Calculated properties

- RhIn₅ in Pmma, orthorhombic, neutral In vacancy (site 1 of 4), periodic cell with 24 atoms: HSE06 electronic density of states near the Fermi level (within about 0.4 eV) 0.368 states/eV per atom
- BiSb3S3Te3 in Pm, sheet, 1 layer: revTPSS calculated direct gap Eg,dir 1.072 eV
- Rh₂Sb in Pnma, orthorhombic, (100) facet, 5.7 Å thick film: HSE06 electronic density of states near the Fermi level (within about 0.4 eV) 0.650 states/eV per atom
- Ba₃Pd₄Zn₄ in I4̄3m, cubic, (100) facet, 7.9 Å thick film: optB88-vdW (remark: doubtful: it includes the strain energy of another functional's geometry) E_surf 0.90 J m⁻²
- VW₄Si₁₀ in Fmmm, orthorhombic: N12 (remark: doubtful: it includes the strain energy of another functional's geometry) heat of formation -0.62 eV per atom
- TiCoNi₂Al₂ in Cmmm, orthorhombic: r2SCAN a 4.077 Å, lattice parameter b 12.41 Å, c lattice constant 2.875 Å, calculated density 6.349 g/cm³, average distance from each atom to its closest neighbor 2.494 Å, separation of the closest pair of atoms 2.494 Å
- Ta₃Nb₈ in C2/m, monoclinic, neutral Nb vacancy (next to 7 Nb and 1 Ta), periodic cell with 33 atoms: r2SCAN electronic density of states near the Fermi level (within about 0.4 eV) 1.292 states/eV per atom
- MgMnSn in P4/nmm, Ca substituting for Mg, 1 in 8: PBEsol+DMFT maximum long-time d-shell magnetic moment in the paramagnetic phase 3.518 Bohr magnetons, maximum instantaneous local moment of a d shell 3.656 Bohr magnetons
- BaCuCrAs2 in I-4m2, (100) surface, 4.1 Å film: WC net spin moment 0.60 μB/atom
- FeSi2 in Cmce, Pb substituting for Fe (site 1 of 2), 1 in 8: r2SCAN a 10.40 Å, lattice parameter b 7.855 Å, c lattice constant 8.034 Å, average nearest-neighbor distance at the 8-coordinate dopant site 2.765 Å, relative change in volume per atom 10.44 %
- Sc₆Zr₂O in C2/m, monoclinic: SevenNet-0 (machine-learned potential) (remark: doubtful: it relaxed to a cell whose proportions differ from the given one's by over 8%) heat of formation -0.62 eV per atom
- VGe₂O₆ in C2/c, monoclinic, (001) facet, 10.4 Å thick film: r2SCAN E_surf 1.33 J m⁻²
- VRh₅ in Cmmm, orthorhombic, (010) facet, 5.6 Å thick film: r2SCAN+SOC vacuum work function 4.73 eV
- L12 Fe3Ga in Pm-3m, Pt substituting for Fe, 4.17% Pt: r2SCAN electronic density of states near the Fermi level (within about 0.4 eV) 0.455 states/eV per atom, spin polarization near EF -39.58 %, cell spin magnetic moment 56.66 Bohr magnetons, highest spin magnetic moment among all atomic sites 2.676 Bohr magnetons
- MgSn5Te6 in C2/m, (010) surface, 6.6 Å film: vdW-DF3-opt1 (remark: doubtful: it includes the strain energy of another functional's geometry) E_surf 0.56 J m⁻²
- RbLuO₂ in P6₃/mmc, hexagonal: PBEsol heat of formation -2.75 eV per atom
- La₃Te₂S in P3̄m1, trigonal, (101̄0) facet, 11.2 Å thick film: HSE12s calculated band gap 0.00 eV
- V₇Ru in Im3̄m, cubic, neutral vanadium vacancy (next to 2 Ru and 6 V), periodic cell with 32 atoms: PBEsol electronic density of states near the Fermi level (within about 0.4 eV) 1.254 states/eV per atom
- Pd₃Au₃Ga₂ in P6̄2m, hexagonal, substitutional Li impurity at the Pd site, site fraction 1/9: r2SCAN a 6.953 Å, c lattice constant 3.009 Å, average nearest-neighbor distance at the 12-coordinate dopant site 2.799 Å, relative change in volume per atom -0.170 %
- TiCoAl in I4mm, tetragonal, (100) facet, 8.5 Å thick film: BEEF-vdW vacuum work function 4.08 eV
- SrY₂F₈ in C2/m, monoclinic: DD-PBE0 optical transition energy (median) 17.64 eV
- ilmenite-type CuVO₃ in R3̄, rhombohedral: MS0 calculated widest band gap in the vicinity of the Fermi level 0.673 eV, calculated occupied-unoccupied gap 0.673 eV
- VMo₃ in Fm3̄m, cubic, substitutional Ti impurity at the vanadium site, site fraction 1/8: r2SCAN substitutional energy -0.06 eV
- GeSi2 in Pm: r2SCAN a 6.747 Å, lattice parameter b 3.899 Å, c lattice constant 9.542 Å
- WMo₂Ge₆ in Immm, orthorhombic, (010) facet, 12.3 Å thick film: HSE06 (remark: doubtful: it includes the strain energy of another functional's geometry) E_surf 1.82 J m⁻²
- BaSr₂Cu in R3m, rhombohedral, substitutional Ca impurity at the Sr site (site 2 of 2), site fraction 1/14: MACE-MPA-0 (machine-learned potential) substitutional energy 0.03 eV
- Ga₃AlP₄ in I2₁2₁2₁, orthorhombic, substitutional Pb impurity at the Al site, site fraction 1/4: PBEsol+D3 (remark: doubtful: it includes the strain energy of another functional's geometry) substitutional energy 2.47 eV
- MgY₂Sc in P4/mmm, tetragonal: r2SCAN volume per atom 28.6 Å³ per atom
- cadmium selenide in R3m, rhombohedral: HISS calculated widest band gap in the vicinity of the Fermi level 1.933 eV, calculated occupied-unoccupied gap 1.933 eV; vs expt.: CdSe (phase not stated): band gap 1.74 eV (bulk material)
- Ti₂PdN in R3̄m, rhombohedral, (112̄0) facet, 4.4 Å thick film: PBEsol electronic density of states near the Fermi level (within about 0.2 eV) 0.757 states/eV per atom
- LiCuAl₂Se₄ in I4̄2m, tetragonal, neutral Li vacancy, periodic cell with 32 atoms: PBEsol (remark: doubtful) cell spin magnetic moment 0.308 Bohr magnetons, highest spin magnetic moment among all atomic sites 0.051 Bohr magnetons
- Sn₂Ge₅Se₂Te₅ in Cm, monoclinic: r2SCAN a 7.798 Å, lattice parameter b 4.197 Å, c lattice constant 24.38 Å